Simulation summary

Within scalar-relativistic LDA, a free pair of neutral potassium and hafnium atoms (lowest electronic state found, relative to the separated-atom limit) (remark: not checked against measurements; lacks spin-orbit coupling, which matters here) is found to have an interaction energy (2.8 Å apart) of -0.404 eV and an interaction energy (3 Å apart) of -0.576 eV.
Within scalar-relativistic CCSD(T), an isolated pair of neutral Kr and Rh atoms (lowest electronic state found, relative to the separate atoms) (remark: not checked against measurements) is found to have an interaction energy (1.8 Å apart) of 5.108 eV, an interaction energy (2 Å apart) of 1.773 eV, an interaction energy (2.4 Å apart) of 0.067 eV, an interaction energy (2.8 Å apart) of 0.096 eV and an interaction energy (3 Å apart) of 0.032 eV.
Within scalar-relativistic ωB97M-V, a free pair of neutral technetium and mercury atoms (lowest electronic state found, relative to the separated-atom limit) (remark: not checked against measurements) is found to have an interaction energy (2.6 Å apart) of 0.120 eV.
Within scalar-relativistic LDA, a free pair of neutral fluorine and xenon atoms (lowest electronic state found, relative to the separated-atom limit) (remark: not checked against measurements) is found to have an interaction energy (0.2 Å apart) of 8753.4 eV, an interaction energy (0.25 Å apart) of 5388.6 eV, an interaction energy (0.3 Å apart) of 3563.8 eV, an interaction energy (0.35 Å apart) of 2484.4 eV, an interaction energy (0.4 Å apart) of 1776.3 eV and an interaction energy (0.45 Å apart) of 1284.0 eV.
an isolated pair of neutral Cr and Br atoms (lowest electronic state found, relative to the separate atoms) was studied in scalar-relativistic MP2 (remark: not checked against measurements), where its interaction energy (0.4 Å apart) equals 2722.0 eV, its interaction energy (0.45 Å apart) equals 1904.3 eV, its interaction energy (0.5 Å apart) equals 1377.5 eV, its interaction energy (0.6 Å apart) equals 784.7 eV, its interaction energy (0.7 Å apart) equals 475.4 eV and its interaction energy (0.8 Å apart) equals 293.4 eV.
Within scalar-relativistic MP2, a free pair of neutral potassium and platinum atoms (lowest electronic state found, relative to the separated-atom limit) (remark: not checked against measurements; lacks spin-orbit coupling, which matters here) is found to have an interaction energy (1 Å apart) of 143.3 eV, an interaction energy (1.1 Å apart) of 89.85 eV, an interaction energy (1.2 Å apart) of 56.50 eV, an interaction energy (1.3 Å apart) of 35.11 eV, an interaction energy (1.4 Å apart) of 21.28 eV and an interaction energy (1.5 Å apart) of 12.37 eV.
a free pair of neutral lithium and hafnium atoms (lowest electronic state found, relative to the separated-atom limit) was studied in scalar-relativistic LDA (remark: not checked against measurements; lacks spin-orbit coupling, which matters here), where its interaction energy (0.7 Å apart) equals 119.3 eV, its interaction energy (0.8 Å apart) equals 74.39 eV, its interaction energy (0.9 Å apart) equals 47.05 eV, its interaction energy (1 Å apart) equals 29.82 eV, its interaction energy (1.1 Å apart) equals 18.92 eV and its interaction energy (1.2 Å apart) equals 12.05 eV.
Within scalar-relativistic LDA, an isolated pair of neutral O and Na atoms (lowest electronic state found, relative to the separate atoms) (remark: not checked against measurements) is found to have an interaction energy (1.3 Å apart) of 3.063 eV, an interaction energy (1.4 Å apart) of 0.456 eV, an interaction energy (1.5 Å apart) of -1.175 eV and an interaction energy (1.6 Å apart) of -2.151 eV.
Within scalar-relativistic PBE0, an isolated pair of neutral Na and Sn atoms (lowest electronic state found, relative to the separate atoms) (remark: not checked against measurements) is found to have an interaction energy (2 Å apart) of 1.565 eV, an interaction energy (2.2 Å apart) of 0.118 eV and an interaction energy (2.4 Å apart) of -0.664 eV.
a free pair of neutral beryllium and platinum atoms (lowest electronic state found, relative to the separated-atom limit) was studied in scalar-relativistic CCSD(T) (remark: not checked against measurements; lacks spin-orbit coupling, which matters here), where its interaction energy (1.3 Å apart) equals 5.103 eV, its interaction energy (1.4 Å apart) equals 1.372 eV, its interaction energy (1.5 Å apart) equals -0.939 eV and its interaction energy (1.6 Å apart) equals -2.311 eV.
Within scalar-relativistic CCSD(T), a free pair of neutral carbon and chromium atoms (lowest electronic state found, relative to the separated-atom limit) (remark: not checked against measurements) is found to have an interaction energy (0.35 Å apart) of 870.7 eV, an interaction energy (0.4 Å apart) of 626.7 eV, an interaction energy (0.45 Å apart) of 462.9 eV, an interaction energy (0.5 Å apart) of 344.0 eV, an interaction energy (0.6 Å apart) of 187.1 eV and an interaction energy (0.7 Å apart) of 102.0 eV.
Within scalar-relativistic LDA, an isolated pair of neutral H and Os atoms (lowest electronic state found, relative to the separate atoms) (remark: not checked against measurements; lacks spin-orbit coupling, which matters here) is found to have an interaction energy (0.45 Å apart) of 178.6 eV, an interaction energy (0.5 Å apart) of 130.5 eV, an interaction energy (0.6 Å apart) of 71.68 eV, an interaction energy (0.7 Å apart) of 40.15 eV, an interaction energy (0.8 Å apart) of 22.30 eV and an interaction energy (0.9 Å apart) of 11.74 eV.
Within scalar-relativistic PBE0, a free pair of neutral lithium and neon atoms (lowest electronic state found, relative to the separated-atom limit) (remark: not checked against measurements) is found to have an interaction energy (0.6 Å apart) of 71.44 eV, an interaction energy (0.7 Å apart) of 43.85 eV, an interaction energy (0.8 Å apart) of 26.38 eV, an interaction energy (0.9 Å apart) of 15.79 eV, an interaction energy (1 Å apart) of 9.443 eV and an interaction energy (1.1 Å apart) of 5.663 eV.
a free pair of neutral bromine and rubidium atoms (lowest electronic state found, relative to the separated-atom limit) was studied in scalar-relativistic PBE0 (remark: not checked against measurements), where its interaction energy (0.3 Å apart) equals 8280.4 eV, its interaction energy (0.35 Å apart) equals 5605.0 eV, its interaction energy (0.4 Å apart) equals 3884.9 eV, its interaction energy (0.45 Å apart) equals 2783.4 eV, its interaction energy (0.5 Å apart) equals 2069.3 eV and its interaction energy (0.6 Å apart) equals 1137.3 eV.
a free pair of neutral selenium and palladium atoms (lowest electronic state found, relative to the separated-atom limit) was studied in scalar-relativistic Hartree-Fock (remark: not checked against measurements), where its interaction energy (0.8 Å apart) equals 457.1 eV, its interaction energy (0.9 Å apart) equals 287.3 eV, its interaction energy (1 Å apart) equals 178.1 eV, its interaction energy (1.1 Å apart) equals 109.5 eV, its interaction energy (1.2 Å apart) equals 67.98 eV and its interaction energy (1.3 Å apart) equals 42.57 eV.
a free pair of neutral tellurium and thallium atoms (lowest electronic state found, relative to the separated-atom limit) was studied in scalar-relativistic ωB97M-V (remark: not checked against measurements; lacks spin-orbit coupling, which matters here), where its interaction energy (2 Å apart) equals 2.908 eV, its interaction energy (2.2 Å apart) equals -0.429 eV and its interaction energy (2.4 Å apart) equals -1.778 eV.
a free pair of neutral rubidium and iridium atoms (lowest electronic state found, relative to the separated-atom limit) was studied in scalar-relativistic Hartree-Fock (remark: not checked against measurements; lacks spin-orbit coupling, which matters here), where its interaction energy (1.8 Å apart) equals 8.006 eV, its interaction energy (2 Å apart) equals 3.921 eV, its interaction energy (2.2 Å apart) equals 2.041 eV and its interaction energy (2.4 Å apart) equals 0.979 eV.
a free pair of neutral magnesium and cesium atoms (lowest electronic state found, relative to the separated-atom limit) was studied in scalar-relativistic r²SCAN (remark: not checked against measurements), where its interaction energy (1.1 Å apart) equals 88.38 eV, its interaction energy (1.2 Å apart) equals 64.19 eV, its interaction energy (1.3 Å apart) equals 47.24 eV, its interaction energy (1.4 Å apart) equals 34.87 eV, its interaction energy (1.5 Å apart) equals 25.73 eV and its interaction energy (1.6 Å apart) equals 19.02 eV.
Within scalar-relativistic r²SCAN, a free pair of neutral boron and thallium atoms (lowest electronic state found, relative to the separated-atom limit) (remark: not checked against measurements; lacks spin-orbit coupling, which matters here) is found to have an interaction energy (0.8 Å apart) of 137.2 eV, an interaction energy (0.9 Å apart) of 84.74 eV, an interaction energy (1 Å apart) of 53.54 eV, an interaction energy (1.1 Å apart) of 34.26 eV, an interaction energy (1.2 Å apart) of 21.89 eV and an interaction energy (1.3 Å apart) of 13.75 eV.
Within scalar-relativistic PBE0, a free pair of neutral hydrogen and fluorine atoms (lowest electronic state found, relative to the separated-atom limit) (remark: not checked against measurements) is found to have an interaction energy (0.05 Å apart) of 1930.6 eV, an interaction energy (0.07 Å apart) of 1246.3 eV, an interaction energy (0.1 Å apart) of 759.8 eV, an interaction energy (0.125 Å apart) of 544.6 eV, an interaction energy (0.15 Å apart) of 406.4 eV and an interaction energy (0.2 Å apart) of 241.8 eV.
a free pair of neutral germanium and yttrium atoms (lowest electronic state found, relative to the separated-atom limit) was studied in scalar-relativistic Hartree-Fock (remark: not checked against measurements), where its interaction energy (1.3 Å apart) equals 46.55 eV, its interaction energy (1.4 Å apart) equals 31.35 eV, its interaction energy (1.5 Å apart) equals 21.17 eV, its interaction energy (1.6 Å apart) equals 14.32 eV, its interaction energy (1.8 Å apart) equals 6.421 eV and its interaction energy (2 Å apart) equals 2.688 eV.
a free pair of neutral beryllium and rubidium atoms (lowest electronic state found, relative to the separated-atom limit) was studied in scalar-relativistic LDA (remark: not checked against measurements), where its interaction energy (2.4 Å apart) equals 0.676 eV, its interaction energy (2.6 Å apart) equals 0.235 eV, its interaction energy (2.8 Å apart) equals -0.110 eV and its interaction energy (3 Å apart) equals -0.301 eV.
Within scalar-relativistic CCSD(T), a free pair of neutral cesium and osmium atoms (lowest electronic state found, relative to the separated-atom limit) (remark: not checked against measurements; lacks spin-orbit coupling, which matters here) is found to have an interaction energy (1.2 Å apart) of 139.0 eV, an interaction energy (1.3 Å apart) of 90.27 eV, an interaction energy (1.4 Å apart) of 58.41 eV, an interaction energy (1.5 Å apart) of 37.77 eV, an interaction energy (1.6 Å apart) of 24.01 eV and an interaction energy (1.8 Å apart) of 8.977 eV.
Within scalar-relativistic ωB97M-V, a free pair of neutral sodium and magnesium atoms (lowest electronic state found, relative to the separated-atom limit) (remark: not checked against measurements) is found to have an interaction energy (0.1 Å apart) of 9934.0 eV, an interaction energy (0.125 Å apart) of 6979.7 eV, an interaction energy (0.15 Å apart) of 5165.3 eV, an interaction energy (0.2 Å apart) of 3108.4 eV, an interaction energy (0.25 Å apart) of 1988.4 eV and an interaction energy (0.3 Å apart) of 1319.6 eV.